First-principles data

| compound | space group | theory | quadrupole coupling size (La) [MHz] | highest NQR line (La) [MHz] | field gradient Vzz (Cu) [×10²¹ V/m²] | field gradient's asymmetry (Cu) | quadrupole coupling size (Cu) [MHz] | highest NQR line (Cu) [MHz] |
|---|---|---|---|---|---|---|---|---|
| Ca2LaCu2GaO7 | Ima2 | r²SCAN+U | 65.9 | 14.1 | -13.5 | 0.05 | 72.0 | 36.0 |